monoclinic Bi2OSe2 [C2/m, No. 12], temperature: 600, bands: hse06, carriers: electrons, doping: 19; strained cells' stresses (r2SCAN+rVV10); longitudinal modulus, as AMSET was given it 52 GPa
tetragonal Ba3TiO5 [I4/mcm, No. 140]; r²SCAN; electronic permittivity by r2SCAN 3.90
orthorhombic Y4InTe3 [Cmmm, No. 65]; r2SCAN+rVV10; energy of formation -1.35 eV per atom
hexagonal DyCo3Si2 [P6/mmm, No. 191]; r²SCAN (remark: 4f moments left out); net moment 0.00 μB per atom
hexagonal Ba4Nd4Zn3PtO15 [P63mc, No. 186]; r2SCAN+rVV10; density 7.28 g/cm³; energy above competing phases -3 meV/atom
Sc2SBr2 [P3m1], (01-11) surface; r2SCAN+rVV10 (remark: perhaps lowered by a distortion); surface energy 0.21 J/m²
Sc3CuAl3Si2 [P-62m]; r²SCAN; resistivity at 300 K of a square wire 8 nm wide in r2SCAN, with any correction for spin-orbit coupling 39.0 μΩ cm; Drude lifetime of the electrons at 300 K in r2SCAN, with any correction for spin-orbit coupling 12.7 fs; phonon-limited resistivity at 77 K by Ziman's formula in r2SCAN, with any correction for spin-orbit coupling 2.83 μΩ cm; plasma energy in r2SCAN, with any correction for spin-orbit coupling 3.61 eV; rise of the phonon-limited resistivity with temperature at 300 K 0.400 % per K; ratio of the highest to the lowest resistivity by direction in r2SCAN, with any correction for spin-orbit coupling 2.06
tetragonal Mg4VO5 [I4/m, No. 87]; r²SCAN; density 4.01 g/cm³; energy above competing phases 24 meV/atom; cohesive energy 5.38 eV/atom